Relaxed structures from a DFT study of perovskite BaTiO3 with 2 Na for Ba and 1 O vacancy in 8 formula units; lowest arrangement found, stress-free

They can include metastable forms, forms that only their symmetry keeps from distorting, and reference structures, such as a clean host or a free molecule. Many lattices were held, and may come from another functional. Learned potentials proposed many of the starting structures, and made any amorphous part.

A crystal, started in the perovskite structure (Ba6Na2Ti8O23), loosely relaxed in PBEsol with the lattice free:
{"group": "Cm", "cell": {"a": 11.154, "b": 11.137, "c": 8.027, "beta": 90.16}, "sites": [["Ba", "2a", 0.0089, 0, 0.4953], ["Ba", "2a", 0.0101, 0, 0.996], ["Ba", "4b", 0.2548, 0.2436, 0.495], ["Ba", "4b", 0.2559, 0.2433, 0.9949], ["Na", "2a", 0.4898, 0, 0.9728], ["Na", "2a", 0.4931, 0, 0.4762], ["O", "2a", 0.2465, 0.5, 0.9986], ["O", "2a", 0.2511, 0, 0.5062], ["O", "2a", 0.2522, 0, 0.005], ["O", "4b", 0.0024, 0.2546, 0.0085], ["O", "4b", 0.1233, 0.1281, 0.7531], ["O", "4b", 0.1237, 0.1277, 0.2505], ["O", "4b", 0.1264, 0.3792, 0.2698], ["O", "4b", 0.1266, 0.3793, 0.7323], ["O", "4b", 0.3666, 0.3796, 0.2599], ["O", "4b", 0.3667, 0.3795, 0.7386], ["O", "4b", 0.3739, 0.1254, 0.253], ["O", "4b", 0.3745, 0.1255, 0.7536], ["O", "4b", 0.4992, 0.2507, 0.5043], ["Ti", "2a", 0.2522, 0.5, 0.2254], ["Ti", "2a", 0.2523, 0.5, 0.7712], ["Ti", "2a", 0.2631, 0, 0.7388], ["Ti", "2a", 0.2632, 0, 0.2385], ["Ti", "4b", 0.0099, 0.2587, 0.7306], ["Ti", "4b", 0.0106, 0.2595, 0.2388]]}

A crystal, started in the perovskite structure (6 Ba, 2 Na, 23 O and 8 Ti atoms), loosely relaxed in PBEsol with the lattice free:
39
Lattice="7.8789 -0.0001 -0.0073 -0.0001 7.9612 0.0013 -0.0076 0.0013 7.936" pbc="T T T"
O 1.949 1.978 0.028
Ba 0.076 3.96 0.009
O 1.954 5.946 0.02
Ba 0.074 7.946 0.023
Na 3.862 7.926 0.034
Na 3.824 3.93 0.078
Ti 5.894 1.875 1.816
Ti 5.895 5.919 1.808
Ti 2.052 1.947 1.865
O 5.871 4.047 1.935
Ti 2.049 5.926 1.861
O 1.952 0.02 1.991
O 5.884 0.039 2.006
O 3.918 2.023 2.003
O 7.818 2.021 1.977
O 1.957 4 1.986
O 3.91 5.991 2.009
O 7.828 5.982 1.974
Ba 0.051 3.976 3.891
Ba 3.912 3.985 3.866
Ba 0.046 7.955 3.902
Ba 3.902 7.96 3.875
O 1.962 1.985 4.029
O 1.959 5.942 4.041
O 5.854 1.91 4.093
O 5.862 6.064 4.098
Ti 2.1 2.033 5.929
Ti 5.896 2.156 5.931
Ti 5.898 5.791 5.934
Ti 2.093 6.078 5.934
O 3.957 1.805 5.992
O 7.749 1.888 5.994
O 2.003 3.91 5.99
O 5.84 3.974 5.99
O 7.751 6.037 6.003
O 3.963 6.125 5.991
O 1.921 7.918 5.972
O 5.858 1.847 7.899
O 5.857 6.132 7.904

A crystal, started in the perovskite structure (6 Ba, 2 Na, 23 O and 8 Ti atoms), loosely relaxed in PBEsol with the lattice free:
39
Lattice="8.1529 -0.0059 -0.0069 -0.0061 7.8253 0.0017 -0.0065 0.0017 7.8224" pbc="T T T"
O 6.024 5.821 0.04
O 1.986 5.864 0.037
O 6.188 1.908 0.097
O 1.895 1.954 0.083
Ti 2.243 1.981 1.946
Ti 5.861 2.034 1.949
Ti 6.2 5.875 1.947
O 6.101 0.006 1.986
O 1.971 0.078 1.99
O 4.046 2.045 1.958
O 6.27 3.82 1.991
O 1.787 3.855 1.988
Ti 2.17 5.739 1.962
O 3.967 5.786 1.985
O 8.026 5.887 1.973
O 6.173 1.908 3.876
O 1.903 1.955 3.898
O 6.023 5.823 3.936
O 1.979 5.863 3.938
Ba 4.077 7.753 3.947
Ba 0.001 3.947 3.983
Ba 0.029 7.762 3.975
Na 4.238 4.015 4.076
Ti 2.177 1.972 5.847
Ti 6.195 1.955 5.844
O 2.02 0.002 5.895
O 8.021 1.93 5.881
O 3.98 1.966 5.885
O 1.947 3.902 5.901
O 6.044 3.869 5.893
Ti 2.18 5.782 5.874
O 3.995 5.817 5.887
Ti 6.126 5.814 5.856
O 8.004 5.853 5.886
O 6.004 7.802 5.894
Na 4.221 3.997 7.622
Ba -0.009 3.942 7.786
Ba 0.023 7.766 7.79
Ba 4.075 7.753 7.804

A crystal, started in the perovskite structure (Ba6Na2Ti8O23), relaxed in PBEsol with the lattice free:
{"group": "Pm", "cell": {"a": 7.943, "b": 7.805, "c": 8.045, "beta": 90.21}, "sites": [["Ba", "2c", 0.4959, 0.2557, 0.4947], ["Ba", "2c", 0.4963, 0.2552, 0.0105], ["Ba", "2c", 0.9966, 0.2547, 0.0072], ["Na", "2c", 0.9883, 0.2728, 0.5012], ["O", "1a", 0.0002, 0, 0.2431], ["O", "1a", 0.2323, 0, 0.9752], ["O", "1a", 0.2381, 0, 0.4981], ["O", "1a", 0.4986, 0, 0.747], ["O", "1a", 0.5076, 0, 0.2488], ["O", "1a", 0.7593, 0, 0.4985], ["O", "1a", 0.7646, 0, 0.9751], ["O", "1b", 0.0006, 0.5, 0.7437], ["O", "1b", 0.0017, 0.5, 0.2428], ["O", "1b", 0.2486, 0.5, 0.4916], ["O", "1b", 0.2506, 0.5, 0.9823], ["O", "1b", 0.5029, 0.5, 0.248], ["O", "1b", 0.508, 0.5, 0.7394], ["O", "1b", 0.7495, 0.5, 0.9844], ["O", "1b", 0.7528, 0.5, 0.4911], ["O", "2c", 0.2346, 0.2426, 0.7362], ["O", "2c", 0.2521, 0.2487, 0.2429], ["O", "2c", 0.7512, 0.2497, 0.2436], ["O", "2c", 0.7659, 0.2427, 0.7365], ["Ti", "1a", 0.2289, 0, 0.2721], ["Ti", "1a", 0.2664, 0, 0.7508], ["Ti", "1a", 0.7304, 0, 0.7509], ["Ti", "1a", 0.7497, 0, 0.2721], ["Ti", "1b", 0.2282, 0.5, 0.7503], ["Ti", "1b", 0.2368, 0.5, 0.266], ["Ti", "1b", 0.7452, 0.5, 0.7534], ["Ti", "1b", 0.7503, 0.5, 0.2664]]}

A crystal, started in the perovskite structure (Ba6Na2Ti8O23), relaxed in r2SCAN+rVV10 with the lattice free:
{"group": "Pm", "cell": {"a": 7.937, "b": 7.816, "c": 8.111, "beta": 90.21}, "sites": [["Ba", "2c", 0.4964, 0.2555, 0.4951], ["Ba", "2c", 0.4966, 0.2542, 0.0107], ["Ba", "2c", 0.9969, 0.2544, 0.0069], ["Na", "2c", 0.9896, 0.2754, 0.5038], ["O", "1a", 0.2333, 0, 0.9721], ["O", "1a", 0.2341, 0, 0.4981], ["O", "1a", 0.4984, 0, 0.7443], ["O", "1a", 0.5071, 0, 0.2516], ["O", "1a", 0.7626, 0, 0.4985], ["O", "1a", 0.7631, 0, 0.9722], ["O", "1a", 0.9998, 0, 0.2415], ["O", "1b", 0.0003, 0.5, 0.742], ["O", "1b", 0.0011, 0.5, 0.2431], ["O", "1b", 0.2457, 0.5, 0.4911], ["O", "1b", 0.2499, 0.5, 0.9795], ["O", "1b", 0.5021, 0.5, 0.2489], ["O", "1b", 0.5076, 0.5, 0.7384], ["O", "1b", 0.7492, 0.5, 0.9818], ["O", "1b", 0.7547, 0.5, 0.4906], ["O", "2c", 0.2331, 0.2423, 0.7348], ["O", "2c", 0.2509, 0.2486, 0.244], ["O", "2c", 0.7515, 0.2496, 0.2449], ["O", "2c", 0.7665, 0.2425, 0.7354], ["Ti", "1a", 0.2288, 0, 0.275], ["Ti", "1a", 0.2655, 0, 0.7499], ["Ti", "1a", 0.731, 0, 0.7502], ["Ti", "1a", 0.7519, 0, 0.2751], ["Ti", "1b", 0.2285, 0.5, 0.7505], ["Ti", "1b", 0.237, 0.5, 0.2685], ["Ti", "1b", 0.7462, 0.5, 0.7536], ["Ti", "1b", 0.7522, 0.5, 0.2689]]}

A crystal, started in the perovskite structure (Ba6Na2Ti8O23), relaxed in LDA with the lattice free:
{"group": "Pm", "cell": {"a": 7.858, "b": 7.766, "c": 7.904, "beta": 90.1}, "sites": [["Ba", "2c", 0.4964, 0.2554, 0.4941], ["Ba", "2c", 0.4966, 0.255, 0.0081], ["Ba", "2c", 0.997, 0.2549, 0.0062], ["Na", "2c", 0.9893, 0.2755, 0.4984], ["O", "1a", 0.2332, 0, 0.9796], ["O", "1a", 0.2382, 0, 0.4994], ["O", "1a", 0.4986, 0, 0.747], ["O", "1a", 0.5046, 0, 0.2482], ["O", "1a", 0.76, 0, 0.4994], ["O", "1a", 0.7639, 0, 0.9793], ["O", "1a", 0.9994, 0, 0.2427], ["O", "1b", 0.0004, 0.5, 0.244], ["O", "1b", 0.2491, 0.5, 0.4936], ["O", "1b", 0.2499, 0.5, 0.9869], ["O", "1b", 0.501, 0.5, 0.2478], ["O", "1b", 0.5054, 0.5, 0.7414], ["O", "1b", 0.7495, 0.5, 0.9882], ["O", "1b", 0.7519, 0.5, 0.4932], ["O", "1b", 0.9998, 0.5, 0.7438], ["O", "2c", 0.2345, 0.243, 0.7384], ["O", "2c", 0.251, 0.249, 0.2438], ["O", "2c", 0.75, 0.2497, 0.2444], ["O", "2c", 0.7653, 0.2431, 0.7381], ["Ti", "1a", 0.2315, 0, 0.2682], ["Ti", "1a", 0.2655, 0, 0.7497], ["Ti", "1a", 0.7315, 0, 0.7495], ["Ti", "1a", 0.7513, 0, 0.2679], ["Ti", "1b", 0.2308, 0.5, 0.7483], ["Ti", "1b", 0.2391, 0.5, 0.2621], ["Ti", "1b", 0.747, 0.5, 0.7509], ["Ti", "1b", 0.7513, 0.5, 0.2627]]}
